First-principles data

HSE gives the Ge dangling bond backed by Ge_2O, with added SH, in the interface region of HfO₂ on a Ge(001) substrate (0.3 Å into the germanium from its lower (001) interface with HfO₂ (interface 2)) (remark: one site in one model; one charge is only metastable; a lower structure may be missing; a nearby site is lower; a lower state of another sort isn't counted; this method missed its lab check) a transition level above valence band of Ge (+1/0) of -0.48 eV.
rev-vdW-DF2 predicts that an adlayer of RhCp on Rh(100) (surface cell area 1.82 nm²) (remark: not checked against measurements) has a mean formation energy per adsorbate (0.6 per nm², against Rh(s), CH4(g) and H2(g)) of 4.39 eV, a mean formation energy per adsorbate (1.1 per nm², against Rh(s), CH4(g) and H2(g)) of 4.42 eV, a mean formation energy per adsorbate (1.7 per nm², against Rh(s), CH4(g) and H2(g)) of 4.40 eV, a mean formation energy per adsorbate (2.8 per nm², against Rh(s), CH4(g) and H2(g)) of 4.49 eV, a mean formation energy per adsorbate (3.3 per nm², against Rh(s), CH4(g) and H2(g)) of 4.54 eV and a mean formation energy per adsorbate (3.9 per nm², against Rh(s), CH4(g) and H2(g)) of 4.68 eV.
LAK on r²SCAN geometries gives a Ga atom (bonded to 5 O; 3.97 Å from the defect) at an O vacancy holding two H (charge +2; as one H on metal and a hydroxyl; the missing O was bonded to 3 Ga; nearest metals Ga at 1.8 Å, Ga at 1.8 Å, Ga at 2.3 Å, Ga at 2.9 Å and Ga at 3.3 Å) in Ga₂O₃ in the amorphous state (remark: such values missed their lab check; a learned potential made the glass) a quadrupole coupling C_Q of ⁷¹Ga of 19.6 MHz.
transition-state theory with Eckart tunneling on r²SCAN-D4//ωB97X-D3(BJ) gives the gas-phase metathesis reaction Zr(N(CH₃)₂)4 + Si₂H₆ ⟶ ZrH(N(CH₃)₂)3 + CH₃N(CH₃)SiH₂SiH₃ (remark: not checked against measurements) a log10 of the rate constant in cm³ molecule⁻¹ s⁻¹ (100 °C, high-pressure limit) of -19.3, a log10 of the rate constant in cm³ molecule⁻¹ s⁻¹ (200 °C, high-pressure limit) of -18.6, a log10 of the rate constant in cm³ molecule⁻¹ s⁻¹ (300 °C, high-pressure limit) of -18.0 and a log10 of the rate constant in cm³ molecule⁻¹ s⁻¹ (400 °C, high-pressure limit) of -17.6.
HISS predicts that V_Si with 4 H atoms added, near the interface of Si₃N₄ on Si(001) (distance from interface 1 into the Si: 1.2 Å) (remark: one site in one model; includes a wider rearrangement of the stack; the carrier is trapped on other atoms nearby; not checked against measurements) has a passivation reaction energy (negative if exothermic) exchanging atoms with H2 molecules (Fermi level at mid-gap of Si) of -2.89 eV.
DD-r²SCAN predicts that a C–H defect pair (C_N–Hᵢ) in β-silicon nitride (3-fold Si-coordinated N site, mean distance 1.73 Å, total magnetic moment 0 μB for q = +2 and 1 μB for q = +1, metastable configuration for q = +1) (remark: a lower electronic state was found; one charge is never the lowest (negative U); the pair isn't bound at some charges; such values missed their lab check) has a relaxation energy (charge +2, from the geometry of charge +1) of 1.43 eV and a relaxation energy (charge +1, from the geometry of charge +2) of 3.56 eV.
r²SCAN+rVV10 predicts that the reaction W-O + NH3 → W-NH2 + H-O of one molecule with one W-O bond in amorphous WO3 (at one 1.7 Å bond picked as typical, with the attacked W bonded to 5 O, and the leaving O to 1 W) (remark: this method missed its lab check on reaction energies; a learned potential made the glass; its cells are open ones, with large voids; the search is unsure in glasses with a metal; the attacked bond doesn't fully break) has a free energy of reaction (each gas at 1 bar, 25 °C) of 0.07 eV, a free energy of reaction (each gas at 1 bar, 400 °C) of 0.67 eV and a free energy of reaction (each gas at 1 bar, 900 °C) of 1.41 eV.
transition-state theory on RPBE//r²SCAN+rVV10 predicts that the reaction H2(g) + C2H5* → H* + C2H6(g) (exchange with a surface group; the molecule's H atom bonds to the surface group's C atom, and the rest of the molecule stays on the surface) at a surface Al atom on AlN(0001) with H background coverage around the reaction site (θ(H) = 3/4, H adsorbed on a neighbouring Al atom, in-plane cell area 1.00 nm²) (remark: not checked against measurements; a higher saddle may lie on the way) has a log10 of the rate of crossing the barrier in s⁻¹ (from the gas at 1 Torr, per free site, 1100 °C) of 1.8, a log10 of the rate of crossing the barrier in s⁻¹ (from the gas at 1 Torr, per free site, 1350 °C) of 2.2 and a log10 of the rate of crossing the barrier in s⁻¹ (from the gas at 1 Torr, per free site, 1600 °C) of 2.5.
ωB97M-V/SMD//B3LYP-D4 predicts that the second transition state for Si–O bond cleavage by aqueous F⁻ in the SiO₂ cluster model Si(OSiH₃)(OH)₂-OSiH₃ (6 further explicit waters, etchant at 1 mol/L, associative path; at this point: Si-O breaks) has a Si-O Wiberg bond order (bond to the leaving group) of 0.18, an intrinsic atomic orbital charge on the central Si of 1.94 e and an intrinsic atomic orbital charge on the leaving O of -1.03 e.
r²SCAN predicts that a Ga atom (with a share of the trapped electrons; neighbours O at 1.91, 1.91, 2.04 and 2.28 Å; nearest metal Ga at 2.46 Å; 4.2 Å from the defect) at interstitial H (charge -1; as a hydroxyl; nearest metals Zn at 2.4 Å, Ga at 2.4 Å, Ga at 2.4 Å, Zn at 2.5 Å and Ga at 2.6 Å) in gallium zinc oxide (amorphous, 2 Ga per 1 Zn) (remark: a learned potential made the glass; metals trap two of the electrons; includes a lasting rearrangement of the glass) has a gain of s electrons in the atom's sphere (relative to the same atom without the defect) of 0.05.
DD-PBE0 on r²SCAN geometries gives an added Co atom in a-La₂O₃ (most stable site in each amorphous cell, cell-averaged) (remark: not checked against measurements; a learned potential made the glass; charge or spin leaves the guest in some cells) a transition level above valence band (+3/+2) of 1.37 eV.
harmonic transition-state theory on RPBE//rev-vdW-DF2 predicts that the reaction CH3CH2I* → CH3CHI* + H* on Mo(110) precovered with 10.7 CO per nm² (1.12 nm² cell) (remark: the layer rearranges into a higher form than its reference, and a lower one may exist; an adsorbed state may be short-lived) has a log10 of the backward rate constant in s⁻¹ (300 °C, per site at unit coverages) of 8.6.